{"compound": "Na₂Ni₃TiO₆ (sodium nickel titanium oxide)", "space_group": "C2/m, no. 12", "method": "r2SCAN meta-GGA", "magnetic moment per atom [μB/atom]": 0.0}
{"compound": "MnFe₃In₄O₁₂ (manganese iron indium oxide)", "space_group": "P6₃/mmc, no. 194", "method": "r²SCAN+U", "remark": "the magnetic order is undecided", "magnetic moment per atom [μB/atom]": 0.0}